r2SCAN+U, with HSE06's ε∞ predicts that CuGd3O6 (P-1) has a highest vibration at Γ, with the longitudinal shift of 674 cm⁻¹ and a static birefringence of 0.762.

r2SCAN+U, with PBEsol+U's ε∞ predicts that BaPr3Ni2O8 (Amm2) has a highest vibration at Γ, with the longitudinal shift of 682 cm⁻¹.

r2SCAN+U, with HSE06's ε∞ predicts that Mn3Na4O10Sb2 (P-1) has a highest vibration at Γ, with the longitudinal shift of 681 cm⁻¹ and a static birefringence of 3.213.

r2SCAN+U, with HSE06's ε∞ predicts that β-vanadyl sulfate has a highest vibration at Γ, with the longitudinal shift of 1261 cm⁻¹ and a largest principal refractive index of 1.89.

r2SCAN, with HSE06's ε∞ gives YZr5O12 (P1) a highest vibration at Γ, with the longitudinal shift of 765 cm⁻¹ and a largest principal refractive index of 2.39.

r2SCAN+U, with HSE06's ε∞ gives HfO4V (P2/c) a highest vibration at Γ, with the longitudinal shift of 849 cm⁻¹ and a largest principal refractive index of 2.41.

r2SCAN+U, with HSE06's ε∞ predicts that CrVMoO7 (P-1) has a highest vibration at Γ, with the longitudinal shift of 1041 cm⁻¹.

r2SCAN+U, with HSE06's ε∞ gives double perovskite Ca2NiO6W a highest vibration at Γ, with the longitudinal shift of 829 cm⁻¹ and a largest principal refractive index of 2.10.

r2SCAN+U, with HSE06's ε∞ predicts that normal spinel cobalt gallate has a highest vibration at Γ, with the longitudinal shift of 712 cm⁻¹ and a polar coupling factor 1/ε∞ − 1/ε0 of 0.167.

r2SCAN+U, with HSE06's ε∞ gives H3LiNi2O14P4 (Cc) a highest vibration at Γ, with the longitudinal shift of 3107 cm⁻¹.

r2SCAN+U, with HSE06's ε∞ predicts that As2BaNi2O8 (R-3) has a highest vibration at Γ, with the longitudinal shift of 908 cm⁻¹.

r2SCAN+U, with HSE06's ε∞ gives ilmenite nickel titanate (R-3) a highest vibration at Γ, with the longitudinal shift of 788 cm⁻¹.

r2SCAN, with HSE06's ε∞ predicts that AlO6Ta2 (P42/mnm) has a highest vibration at Γ, with the longitudinal shift of 845 cm⁻¹.

r2SCAN+U, with HSE06's ε∞ gives SrCaCuO3 (Imm2) a highest vibration at Γ, with the longitudinal shift of 668 cm⁻¹ and a static birefringence of 1.03.

r2SCAN+U, with HSE06's ε∞ gives nickel oxide (Fm-3m) a highest vibration at Γ, with the longitudinal shift of 593 cm⁻¹.

r2SCAN, with HSE06's ε∞ gives Mn9O16Zn3 (P-4m2) a highest vibration at Γ, with the longitudinal shift of 729 cm⁻¹.

r2SCAN+U, with HSE06's ε∞ gives perovskite yttrium chromite a highest vibration at Γ, with the longitudinal shift of 730 cm⁻¹ and a largest principal refractive index of 2.16.

r2SCAN+U, with HSE06's ε∞ gives CaLaFeSbO6 (P21) a highest vibration at Γ, with the longitudinal shift of 740 cm⁻¹.

r2SCAN+U, with HSE06's ε∞ gives Cl6MnNb (R-3) a highest vibration at Γ, with the longitudinal shift of 361 cm⁻¹ and a largest principal refractive index of 2.03.

r2SCAN+rVV10, with HSE06's ε∞ predicts that Gd3InO6 (Ia-3) has a highest vibration at Γ, with the longitudinal shift of 597 cm⁻¹ and a total width of the hyperbolic ranges of 0 cm⁻¹.

r2SCAN+U, with HSE06's ε∞ gives lithium nickel silicate (Pmn21) a highest vibration at Γ, with the longitudinal shift of 1013 cm⁻¹.

r2SCAN, with HSE06's ε∞ predicts that Li2MnO4Sn (Pc) has a highest vibration at Γ, with the longitudinal shift of 725 cm⁻¹.

r2SCAN+U, with HSE06's ε∞ predicts that MnNaO4V (Pnma) has a highest vibration at Γ, with the longitudinal shift of 929 cm⁻¹ and a static birefringence of 0.743.

r2SCAN, with HSE06's ε∞ gives orthorhombic Gd2O5Ti a highest vibration at Γ, with the longitudinal shift of 881 cm⁻¹ and a largest principal refractive index of 2.00.

r2SCAN+U, with HSE06's ε∞ gives NiCoV4O12 (C2) a highest vibration at Γ, with the longitudinal shift of 1039 cm⁻¹.

r2SCAN+U, with HSE06's ε∞ predicts that CaCuGe2O6 (C2/c) has a highest vibration at Γ, with the longitudinal shift of 876 cm⁻¹ and a static birefringence of 0.326.

r2SCAN, with PBEsol+U's ε∞ gives FeO6SrTe (C2) a highest vibration at Γ, with the longitudinal shift of 731 cm⁻¹ and a static birefringence of 2.08.

r2SCAN+U, with HSE06's ε∞ predicts that O4SnV (I41md) has a highest vibration at Γ, with the longitudinal shift of 810 cm⁻¹ and a largest principal refractive index of 2.36.

r2SCAN+U, with HSE06's ε∞ predicts that CuHgMn2O6 (P-1) has a highest vibration at Γ, with the longitudinal shift of 696 cm⁻¹ and a static birefringence of 0.431.

r2SCAN+U, with HSE06's ε∞ gives YMoO3 (Pnma) a highest vibration at Γ, with the longitudinal shift of 688 cm⁻¹ and a largest principal refractive index of 2.34.

r2SCAN+U, with HSE06's ε∞ predicts that CaHoO6V2 (Pc) has a highest vibration at Γ, with the longitudinal shift of 764 cm⁻¹ and a largest principal refractive index of 2.41.

r2SCAN, with PBEsol's ε∞ predicts that GdAgTe2 (P-421m) has a highest vibration at Γ, with the longitudinal shift of 160 cm⁻¹ and a static birefringence of 0.127.